r2SCANh predicts that stannite-type Cu₂CdSiTe₄ has a cell volume per atom of 27.9 Å³ per atom.

r2SCAN predicts that the (221) surface plane of Zr₂AlSi₂ in #127 has an E_surf of 1.45 J/m².

RPBE gives the (102) surface of MgGa2SiAs4 in I-42m (remark: on (102), next to As and Ga) a dissociative adsorption barrier of gas-phase H₂ (RPBE) of 0.69 eV, a RPBE energy of the H₂ dissociation transition state relative to the gas-phase molecule and clean surface of 0.69 eV and an E_ads(dissociated H₂, adjacent fragments, RPBE) of -0.01 eV.

r2SCAN predicts that ThCu₃ in #194 has an E_form of -0.09 eV atom⁻¹.

r2SCAN+rVV10 predicts that HgTeI in #12 has an E_form of -0.23 eV atom⁻¹.

r2SCAN, against HSE06's band edges predicts that Ni on Mg's site in Mg3BN3 in P4/mmm has a donor transition level below the conduction band minimum of 0.79 eV and a depth ΔE of the deepest defect level from the closer of Ec and Ev of 0.47 eV.

r2SCAN+rVV10 predicts that the (110) surface plane of AcAlO₃ in #221 has an E_surf of 1.95 J/m².

r2SCAN+rVV10, against HSE06's band edges gives chlorine at an interstitial site (Clᵢ) in MgHg₂S₃ in #44 a donor transition level below the conduction band minimum of 0.15 eV, a defect acceptor level above the valence band edge of 1.38 eV and a depth ΔE of the deepest defect level from the closer of Ec and Ev of 0.34 eV.